Ti (space group P6₃/mmc, hexagonal), diffusion of interstitial silicon
functional: DFT (r2SCAN)
μ(Si) at the transition state: 0.0 μB
transition-state relaxation volume: 15.4 Å3
minimum Si-Ti distance at the transition state: 2.41 Å